DFT (r2SCAN) predicts that vacancy-compensated Na-doped wurtzite Zn0.67Mg0.33O (Na on 4.17% of cation sites, vacancies on 2.08% of O sites) (zero stress, one Zn30Mg16Na2O47 special quasirandom structure (SQS)) (remark: not checked against measurements) has a lattice constant a of 3.268 Å and a lattice constant c of 5.179 Å.

ωB97X-D3(BJ) gives gaseous Hf(NMe2)2(OH) (name: bis(dimethylamido)(hydroxo)hafnium) a zero-point energy of 4.779 eV.

transition-state theory on optB88-vdW//r2SCAN+rVV10 predicts that the reaction N-[C2H6ClSi]* + MoO2Cl2 → N-MoOCl2(O[C2H6ClSi])* at a full inhibitor layer of dichlorodimethylsilane (bound by SiMe2Cl2 + H* → SiC2H6Cl* + HCl; 2.6 per nm²) on amorphous Si3N4 with 4.3×10¹⁴ cm⁻² NH2 and 4.3×10¹⁴ cm⁻² NH (surface cell area 1.16 nm², p = 10 Pa) (remark: not checked against measurements; an unconfirmed saddle; its edge-sharing tetrahedra may be unusually reactive; one patch of a glass that a learned potential made; the slab has a lower form; with estimated vibrations) has a log10 of the net rate per site in s⁻¹, ignoring competing reactions (250 °C) of -16.0, a log10 of the net rate per site in s⁻¹, ignoring competing reactions (400 °C) of -12.9 and a log10 of the net rate per site in s⁻¹, ignoring competing reactions (550 °C) of -11.0.

LAK on r2SCAN geometries predicts that an O atom (bonded to 3 In and 1 Ga at 1.95 to 2.42 Å) in amorphous 10:1:1 indium-gallium-zinc oxide (defect-free quenched configuration #2) (remark: such values missed their lab check; a learned potential made the glass) has a quadrupole coupling C_Q of ¹⁷O of -1.83 MHz.

transition-state theory on r2SCAN+rVV10 gives the reaction Si-O + HCl → Si-Cl + H-O of one molecule with one Si-O bond in porous low-k organosilicate glass (SiCOH) with two methyl groups per three Si atoms (simulated as Si27C18O45H54) (a single 1.64 Å bond, picked for its low TS energy, between the attacked Si (bound to 3 O, 1 C) and the leaving O (bound to 2 Si, bond angle 133°)) (remark: not checked against measurements; the glass is a bond-switching model; rough, as the saddle's unstable mode wasn't resolved; a higher saddle may lie on the way; no tunnelling or back reaction) a log10 of the prefactor in s⁻¹ (including the zero-point term, 25 °C) of 10.6, a log10 of the rate constant in s⁻¹ (once the molecule is beside the bond, 400 °C) of 1.5, a log10 of the rate per bond in s⁻¹ (in equilibrium with the gas at 1 bar, 400 °C) of -2.2, a log10 of the prefactor in s⁻¹ (including the zero-point term, 400 °C) of 11.0, a log10 of the rate constant in s⁻¹ (once the molecule is beside the bond, 900 °C) of 5.7 and a log10 of the rate per bond in s⁻¹ (in equilibrium with the gas at 1 bar, 900 °C) of 0.9.

ωB97M-V//ωB97X-D3(BJ) predicts that gaseous IrF3(NH2) (name: amidotrifluoroiridium) has a ground-state spin multiplicity of 4.

r2SCAN on HSE06 geometries predicts that Fe on Al's site in α-Al2O3 (R-3c) (charge -1, spin 2, about C1 symmetry) has a net spin on all the Al atoms of 0.01 electrons, a net spin on all the Fe atoms of 3.61 electrons and a net spin on all the O atoms of 0.38 electrons.

transition-state theory on RPBE with r2SCAN+rVV10's prefactor predicts that a single Cu adatom on Mo(110) with Pb in a quarter of its top layer (remark: not checked against measurements; the added element's arrangement is assumed) has a rate per path of hopping in the easiest direction (25 °C) of 220 s⁻¹, a rate per path of hopping in the easiest direction (100 °C) of 29000 s⁻¹, a rate per path of hopping in the easiest direction (250 °C) of 7.3e+06 s⁻¹ and a rate per path of hopping in the easiest direction (400 °C) of 1.6e+08 s⁻¹.

DFT (r2SCAN) predicts that antipolar orthorhombic (Pbca) HfO2 co-doped with 3.12 cat.% Al and 3.12 cat.% Ta (zero stress, one Hf30AlTaO64 special quasirandom structure (SQS)) (remark: not checked against measurements) has a shortest edge of the pseudocubic cell of 4.994 Å, a middle edge of the pseudocubic cell of 5.051 Å and a longest edge of the pseudocubic cell of 5.211 Å.

rev-vdW-DF2 predicts that the reaction CCCC* → 2 C2* on Al-terminated RuAl(100) (remark: not checked against measurements) has a reaction energy (each species adsorbed separately) of 0.07 eV.

LAK + Landauer transport gives the [1-100] symmetric tilt grain boundary with boundary plane (11-23) in hcp Os (remark: the same calculation in r2SCAN missed its lab check) a specific resistance of 0.804 fΩ m², a mean electron reflection probability of 53.0 % and a Landauer conductance per area of 0.6597 ×10¹⁵ S/m².

PBEsol on rescaled r2SCAN geometries predicts that a free-standing 2.34 nm thick (110) film of Ta (Im-3m) (10 atomic layers) (remark: this method missed its lab check on elements' work functions) has a work function of 4.83 eV.

RPBE on rev-vdW-DF2 geometries gives Ga (single atom) / free-standing pristine 1L 1H-NbS2 (remark: not checked against measurements) a barrier to pass through the sheet from where it lands of 4.16 eV.

r2SCAN+rVV10 predicts that an inhibitor layer of acetylacetone (enol) (bound by Hacac + H* → C5H7O2* + H2) on H-terminated Si(100)-(2×1), one H per surface dimer atom (1.18 nm² supercell, coverage of 0.8 molecules/nm²) (remark: this layer may not form) has a fraction of the surface covered by the molecules' van der Waals spheres of 0.26, a diameter of the widest opening of 7.5 Å and a mean height of the molecules' top atoms above the surface of 4.8 Å.

transition-state theory on r2SCAN+rVV10 gives the reaction Sc-O + H2O → Sc-OH + H-O of one molecule with one Sc-O bond in Sc2O3 glass (at one 2.11 Å bond picked for a low transition state and for a low product, with the attacked Sc bonded to 6 O, and the leaving O to 4 Sc at angles of 101°, 104° and 113° to the bond) (remark: not checked against measurements; a learned potential made the glass; the search is unsure in glasses with a metal; the attacked bond doesn't fully break; no tunnelling or back reaction) a log10 of the rate constant in s⁻¹ (once the molecule is beside the bond, 400 °C) of 9.1, a log10 of the rate per bond in s⁻¹ (in equilibrium with the gas at 1 bar, 400 °C) of 5.9, a log10 of the rate constant in s⁻¹ (once the molecule is beside the bond, 900 °C) of 10.9 and a log10 of the rate per bond in s⁻¹ (in equilibrium with the gas at 1 bar, 900 °C) of 5.5.

B3LYP-D4/C-PCM gives the aqueous Ge–Si cleavage intermediate of Ge(SiH3)(OH)2-SiH3 (cluster model for SiGe) with HCl as the attacking reagent (3 further explicit waters, etchant at 1 mol/L, its parts already together, direct path with no adduct; at this point: with the bond broken and a new group on the center) a Ge-Si distance (bond to the leaving group) of 4.155 Å, a Ge-Cl distance (new bond) of 2.205 Å and an angle between the new bond and the bond to the leaving group of 128 degrees.

hybrid DFT (HSE06) gives a pair made of an oxygen vacancy and a carbon-for-oxygen substitution in ZrHfO4 (Pc) (polar orthorhombic phase, Hf and Zr in alternate (001) planes, charge +3, spin 1/2, on the O site with 1 Hf and 2 Zr at a mean 2.11 Å and the O site with 2 Hf and 1 Zr at a mean 2.11 Å, about C1 symmetry, nucleus: O with 1 C at 1.40 Å, 1 Hf at 2.17 Å and 2 Zr at 2.21 to 2.28 Å, 1.4 Å from the atom with the most spin) an isotropic ¹⁷O hyperfine coupling a of -9.20 MHz, an axial ¹⁷O hyperfine coupling b (A∥ = a + 2b) of -15.9 MHz, a quadrupole coupling eQVzz/h of ¹⁷O of -6.37 MHz, a field-gradient asymmetry η of 0.18, a net spin on the atom (in its Voronoi cell) of 0.095 electrons and a net s spin on the atom (in its PAW sphere) of 0.001 electrons.

r2SCAN+rVV10 predicts that tricarbonyl(2,3-dimethylbutadiene)ruthenium adsorbed on a full inhibitor layer of butylphosphonic acid (bound by BuPO3H2 → PC4H10O3* + ½ H2; 5.6 per nm²), less one molecule per cell, on clean TiN(100) surface (in-plane cell area 1.78 nm²) (remark: not checked against measurements; its electronic state is in doubt) has a molecular adsorption energy (negative if bound) of -0.59 eV.

r2SCAN-D4/SMD//B3LYP-D4 gives the aqueous cleavage of the Si-Sb bond of SiH2(OH)-SbH2 (a cluster model of antimony-doped silicon) by water (direct mechanism in pure water, no adduct, 3 extra explicit H2O) (remark: this method missed its lab check; the change with temperature is unreliable) a log10 of the Eyring rate per bond in s⁻¹ (80 °C, in pure water) of 3.5 and a log10 of the Eyring rate per bond in s⁻¹ (160 °C, in pure water) of 3.9.

hybrid DFT (HSE06) gives an O vacancy near the interface of amorphous Al2O3 on amorphous InGaZn4O7 (0.2 Å into the amorphous Al2O3 from interface 1, at a site bonded to 1 Al + 1 Ga + 2 Zn) (remark: one site in one model) a net spin moment (charge state +1) of 1 μB, a shortest distance across the vacancy, Zn-Zn (charge state +1) of 2.69 Å and a largest Hirshfeld spin of one atom, on Zn (charge state +1) of 0.26 μB.

r2SCAN+rVV10 predicts that the reaction O-H* + Hf(NEtMe)4 → O-Hf(NEtMe)3* + HNEtMe (first ligand exchange) on hydroxylated monoclinic ZrO2(-111), with 2.3 terminal OH, 2.3 bridging OH and 2.3 H2O per nm² (in-plane supercell area 1.33 nm²) (remark: other bonds change too) has a zero-point correction to the adsorption energy before reaction of -0.03 eV.

r2SCAN-D4/SMD//B3LYP-D4 with no outer waters gives the aqueous conversion of [Co(C2H7NO)(H2O)4]²⁺ (octahedral, quartet, ligand bound by 1 alcohol OH and 1 amine N, protonated at coordinated alcohol O) to [Co(C2H7NO)(H2O)5]²⁺ (octahedral, quartet, ligand bound by 1 amine N, protonated at alcohol O) (balanced by liquid water; ligand, in any protonation state: ethanolamine) (remark: not checked against measurements) a standard Gibbs energy change at 25 °C of 18.1 kJ/mol.

DFT-PBEsol gives Pca2₁ HfO2 with 6.25% Er on cation sites, compensated by vacancies on 1.56% of O sites (zero external stress, single Hf30Er2O63 SQS cell, concerted ferroelectric switching via tetragonal geometry) (remark: the same calculation in r2SCAN+rVV10 missed its lab check; the tetragonal structure is distorted; real films switch at far lower fields) an intrinsic coercive field from the path's steepest slope (forward) of 15.9 MV/cm and an intrinsic coercive field from the path's steepest slope (backward) of 12.9 MV/cm.

RPBE//r2SCAN+rVV10 gives the ligand transfer F* + Si(CH3)4 → CH3* + SiF(CH3)3, which hands CH3 to a top Zn atom (originally bonded to 5 F) on ZnF2 (110) (1.65 nm² slab cell) (remark: not checked against measurements) an adsorption energy before reaction (negative if bound) of 0.31 eV, a reaction energy (from the separated reactants to the separated products) of 0.61 eV, a reaction energy (from the separated reactants to the adsorbed products, before desorption) of 0.69 eV and a desorption energy of the gaseous product of -0.08 eV.

one-shot HSE06 on r2SCAN+rVV10 orbitals and geometries predicts that a free-standing wurtzite (P6_3mc) ZnO(10-10) slab with 6 cation layers (2×1 in-plane cell, uptake of 2 HCl per face per 34 Å²) (remark: not checked against measurements) has a surface energy (mean of both faces, relative to the crystal and free HCl at 0 K) of -0.7 J/m², an energy relative to the bulk wurtzite (P63mc) phase and free HCl at 0 K of -119.8 meV per cation and an energy change from the bare film (per HCl taken up, negative if favorable) of -1.777 eV.

harmonic transition-state theory on RPBE//rev-vdW-DF2 predicts that the reaction Rh(acac)(CO)2* → Rh(CO)2* + acac* on Rh(111) precovered with 10.2 O per nm² (1.57 nm² cell, acac: acetylacetonate) (remark: a lower path may have been missed; any barrier to entering the layer is left out; may be too fast, as any rise to the separated fragments isn't counted) has a log10 of the reaction probability per collision from the gas (300 °C, if the layer doesn't block it) of -25.0.

ωB97X-D3(BJ) gives gaseous Fe(C2Me2)(CO)3⁺ (quartet, cation of: (2-butyne)tricarbonyliron) (remark: a ground state's spin is unsure) a shortest Fe-C distance (center to ligand) of 1.982 Å, a longest Fe-C distance (center to ligand) of 2.269 Å, a smallest C-Fe-C angle of 107 degrees, a largest C-Fe-C angle of 112 degrees, a smallest C-Fe-C2Me2 angle of 108 degrees and a largest C-Fe-C2Me2 angle of 113 degrees.

hybrid DFT (HSE06) gives an Al atom (bonded to 5 O at 1.82 to 1.94 Å; 5.6 Å into the amorphous Al2O3 from the interface) in a stack of a-Al2O3 on bixbyite-type In2O3(001) (remark: one small model of the interface) an intrinsic-atomic-orbital (IAO) charge of Al (ground state) of 1.33 e.

optB88-vdW//rev-vdW-DF2 predicts that HBr adsorbed on C49 TiSi2(021) with Si termination (a < c < b setting) (remark: the same calculation in rev-vdW-DF2 missed its lab check; some starts fell apart, so it may be short-lived) has an adsorption energy (negative if bound) of -0.30 eV.

DFT (r2SCAN) predicts that H-substituted β-Ga2O3 (C2/m, H on O sites, H/(H+O) = 5.56 at.%, 3.2×10²¹ cm⁻³) (periodic array of neutral dopants, site beside 3 Ga (1 of them tetrahedral), at the undoped r2SCAN lattice, a competing form, moved to the site beside 3 Ga (2 of them tetrahedral), site symmetry m) (remark: not checked against measurements) has an energy relative to the preferred form with site symmetry m of 0.16 eV, a mean nearest-neighbor distance of H of 1.931 Å, a shortest nearest-neighbor distance of H of 1.725 Å, a longest nearest-neighbor distance of H of 2.342 Å and a displacement of H from the lattice site of 0.23 Å.

HISS gives Ru on Al's site in wurtzite AlN (P63mc) (net spin 1 μB at charge +2 and 0 μB at charge +1) (remark: such barriers missed their lab check, and real ones can be far lower) a Marcus capture barrier (hole capture at charge +1) of 0.06 eV.

optB88-vdW on rev-vdW-DF2 geometries gives an ordered monolayer of the phosphonic acid C10H6F17O3P (R-PO(OH)2 → RPO3* + H2, R = 1H,1H,2H,2H-perfluorodecyl) on bare W(110) (2.36 molecules per nm², 1 per cell) (remark: this kind of calculation missed its lab check; such changes were mostly too negative; noisy by about 0.05 eV) a change in work function on coating of -0.61 eV.